First-principles data

Q: What does r2SCAN+rVV10 give for Ba$_{3}$NP (Pnma)?
A: The D$_{calc}$ is 5.29 g/cm³, the formation energy ΔE$_{cp}$ relative to the most competing phases is 14 meV/atom and the cohesion energy is 3.98 eV per atom.

Q: What does r²SCAN give for Al$_{4}$HoLa (P6/mmm)?
A: The D$_{calc}$ is 5.09 g/cm³, the formation energy ΔE$_{cp}$ relative to the most competing phases is 34 meV/atom and the density of states at the Fermi level is 0.52 per eV per atom.

Task: estimate the r2SCAN+rVV10 result for InO$_{4}$Sb (Cmmm).
Answer: D$_{calc}$ 6.81 g/cm³, formation energy ΔE$_{cp}$ relative to the most competing phases 25 meV/atom and cohesion energy 4.57 eV per atom
Experiment gives InO4Sb (tetragonal, P42/mnm) a density of 6.89 g/cm³ (calculated from lattice parameters).

Q: What does GGA-PBEsol give for Ba$_{2}$MgZn$_{2}$ (P4/mbm)?
A: The D$_{calc}$ is 4.61 g/cm³ and the density of states at the Fermi level is 0.87 per eV per atom.

Q: What does r²SCAN give for La2Rh2Ga (P4/mbm)?
A: The D$_{calc}$ is 8.31 g/cm³, the formation energy ΔE$_{cp}$ relative to the most competing phases is 107 meV/atom, the cohesion energy is 5.06 eV per atom and the density of states at the Fermi level is 0.62 per eV per atom.

Task: estimate the GGA-PBE result for anti-NiAs-type NNb.
Answer: D$_{calc}$ 8.27 g/cm³, formation energy ΔE$_{cp}$ relative to the most competing phases 21 meV/atom, cohesion energy 7.25 eV per atom and density of states at the Fermi level 0.20 per eV per atom
As measured, NNb (hexagonal) has a density of 8.43 g/cm³. As measured, NNb (phase not stated) has a cohesive energy of 7.51 eV per atom.

Task: estimate the r2SCAN+rVV10 result for Br$_{2}$Te$_{2}$Zn$_{3}$ (Cm).
Answer: D$_{calc}$ 4.96 g/cm³, formation energy ΔE$_{cp}$ relative to the most competing phases 54 meV/atom and cohesion energy 2.54 eV per atom

Task: estimate the r2SCAN+rVV10 result for La$_{4}$Lu (I4/m).
Answer: D$_{calc}$ 7.03 g/cm³, formation energy ΔE$_{cp}$ relative to the most competing phases 36 meV/atom, cohesion energy 4.26 eV per atom and density of states at the Fermi level 1.43 per eV per atom

Task: estimate the r2SCAN+rVV10 result for O$_{12}$PbSn$_{3}$Zn$_{4}$ (R3c).
Answer: D$_{calc}$ 7.41 g/cm³, formation energy ΔE$_{cp}$ relative to the most competing phases 25 meV/atom and cohesion energy 4.40 eV per atom

Task: estimate the r²SCAN result for Ga$_{22}$Ir$_{7}$Li$_{11}$Pt$_{4}$ (C2/m).
Answer: D$_{calc}$ 10.16 g/cm³, formation energy ΔE$_{cp}$ relative to the most competing phases 6 meV/atom, cohesion energy 4.04 eV per atom and density of states at the Fermi level 0.35 per eV per atom

Q: What does r²SCAN give for Au$_{2}$OZr$_{5}$ (I4/mmm)?
A: The D$_{calc}$ is 9.60 g/cm³, the formation energy ΔE$_{cp}$ relative to the most competing phases is 27 meV/atom, the cohesion energy is 5.82 eV per atom and the density of states at the Fermi level is 0.59 per eV per atom.

Q: What does r²SCAN give for WOs2 (P21/m)?
A: The D$_{calc}$ is 21.33 g/cm³, the cohesion energy is 8.07 eV per atom and the density of states at the Fermi level is 0.67 per eV per atom.

Q: What does GGA-PBE give for LiSe (Fm-3m)?
A: The D$_{calc}$ is 3.89 g/cm³, the formation energy ΔE$_{cp}$ relative to the most competing phases is 357 meV/atom, the cohesion energy is 2.71 eV per atom and the density of states at the Fermi level is 0.87 per eV per atom.

Q: What does GGA-PBE give for GaLaSr (Cmcm)?
A: The D$_{calc}$ is 4.45 g/cm³, the cohesion energy is 3.18 eV per atom and the density of states at the Fermi level is 1.41 per eV per atom.

Q: What does r²SCAN give for MgAgAs-type AuPbY?
A: The D$_{calc}$ is 10.43 g/cm³, the formation energy ΔE$_{cp}$ relative to the most competing phases is -97 meV/atom, the cohesion energy is 4.28 eV per atom and the density of states at the Fermi level is 0.03 per eV per atom.

Task: estimate the r2SCAN+rVV10 result for S$_{6}$Sn$_{2}$Zr (P-31m).
Answer: D$_{calc}$ 4.11 g/cm³, formation energy ΔE$_{cp}$ relative to the most competing phases 74 meV/atom and cohesion energy 4.36 eV per atom